Simulation summary

Ge2MnSe4 [C2/m, monoclinic] (up-up-down spin configuration) was studied in rev-vdW-DF2, where its net magnetic moment equals 0.10 μB per atom.
Within optB86b-vdW, LiNbFeSn [F-43m] (remark: without LO-TO splitting) is found to have a highest zone-center phonon frequency of 456 cm⁻¹.
Sn7C7Si2 [P3m1, trigonal] was studied in DFT (r2SCAN), where its volume equals 17.2 Å³ per atom.
InGa3Al4N8 (indium gallium aluminum nitride) [P3m1, trigonal] (at 12 GPa) was studied in DFT (r2SCAN), where its mean electron effective mass equals 0.40 electron masses.
Within DFT (r2SCAN), Ta5CoRu5Pt intermetallic [Imm2, orthorhombic] is found to have a lattice constant a of 4.276 Å, a lattice constant b of 12.79 Å, a lattice constant c of 6.682 Å, a density of 15.13 g/cm³, a mean distance to the nearest neighbour of 2.622 Å and a shortest distance from Ru to its first shell of neighbours of 2.626 Å.
HfAl2F8 [C2/m] (on the lattice of HfGa2F8) was studied in GW (G0W0@r²SCAN), where its computed smallest direct gap equals 6.179 eV.
CdHgSe2 (cadmium mercury selenide) [P4/mmm, tetragonal] (with the lattice vectors of CdHgS2) was studied in MACE-MPA-0 (machine-learned potential), where its elastic constant C44 equals 19.76 GPa, its Poisson's ratio (Hill average) equals 0.373, its longitudinal speed of sound in a polycrystal equals 4.030 km/s, its transverse speed of sound in a polycrystal equals 1.816 km/s and its elastic Debye temperature equals 219.3 K.
Within DFT (r2SCAN), In2Ga3N5 (indium gallium nitride) [R3m, rhombohedral] is found to have a volume of 13.1 Å³ per atom.
willemite-II silicon nitride (ε_biax = +1.5% in the (001) plane) was studied in DFT (r2SCAN), where its mean electron effective mass equals 0.57 electron masses. When Si3N4 (amorphous) is measured, the electron mass is 0.5 m_e (film, approximate value).
Within rev-vdW-DF2, hafnium molybdate (HfMo2O8) [P-3m1, trigonal] is found to have a mean electron effective mass of 0.89 electron masses.
Within hybrid DFT (HSE06), Y2ScGaN4 (yttrium scandium gallium nitride) [Pmm2, orthorhombic] is found to have a computed band gap of 1.61 eV.
Within SevenNet-0 (machine-learned potential), RuCoO3 (ruthenium cobalt oxide) [R-3, rhombohedral] is found to have a volume of 10.7 Å³ per atom.
TiInSn intermetallic [Cmcm, orthorhombic] was studied in PET-MAD-S 1.6 (machine-learned potential), where its shear modulus (Hill average) equals 43.58 GPa, its Young's modulus (Hill average) equals 110.9 GPa, its Poisson's ratio (Hill average) equals 0.273, its longitudinal speed of sound in a polycrystal equals 4.309 km/s, its transverse speed of sound in a polycrystal equals 2.408 km/s and its elastic Debye temperature equals 290.6 K.
Zr2Co2Ag [P4/mbm] was studied in DFT (LDA), where its density of states within about 0.2 eV of the Fermi level equals 0.910 states/eV per atom.
Within hybrid DFT (HSE06), Ag2Sn3SiAs6 [P1, triclinic] is found to have a volume of 26.2 Å³ per atom.
Within DFT (r2SCAN), Ru3Ir3Co intermetallic [Cm, monoclinic] (FM configuration) is found to have a density of states within about 0.4 eV of the Fermi level of 0.981 states/eV per atom, a spin polarisation near the Fermi level of -10.77 % and a largest spin moment on one atom of 1.995 μB.
Within DFT (PBEsol), zinc sulfide (ZnS) [P3m1, trigonal] (at 2 GPa) is found to have a computed smallest direct gap of 2.193 eV. Measurements on ZnS (β, F-43m) at ambient pressure find a band gap of 3.54 eV (300 K).
ScAl4N5 [Immm] (-3.6% biaxial strain in the (001) plane, other dimensions held) was studied in DFT (r2SCAN), where its hole mass (harmonic mean over directions) equals 0.527 m_e, its median energy of the optical transitions equals 9.690 eV and its mean in-plane stress, positive in tension equals -28.24 GPa.
Within DFT (LDA), Hf4WN4 (hafnium tungsten nitride) [I4/m, tetragonal] (ε_biax = +2.4% in the (100) plane) is found to have a density of states within about 0.2 eV of the Fermi level of 0.201 states/eV per atom.
TiSn2VSe3S5 [Pm, monoclinic] was studied in r²SCAN+D3(BJ), where its density equals 4.605 g/cm³, its mean distance to the nearest neighbour equals 2.478 Å, its lattice constant a equals 5.884 Å, its lattice constant b equals 3.521 Å, its lattice constant c equals 12.77 Å and its β of the conventional cell equals 90.47 °.
Within LAK, Ti3Pt2NiSi3 (titanium platinum nickel silicide) [P3m1, trigonal] (-2% axial strain in the [11-20] direction) (remark: doubtful) is found to have a mean electron effective mass of 2.24 electron masses.
Within DFT (r2SCAN), EuCu2Al intermetallic [R-3m, rhombohedral] (remark: without LO-TO splitting) is found to have a highest zone-center phonon frequency of 334 cm⁻¹.
Within r²SCAN+rVV10, RuAu2O5 (ruthenium gold oxide) [I4mm, tetragonal] is found to have a density of states within about 0.2 eV of the Fermi level of 0.221 states/eV per atom.
Sb4S3Se2Te [P3m1] (+1.5% uniaxial strain along [1-100]) was studied in HSE06+D3, where its volume equals 27.1 Å³ per atom.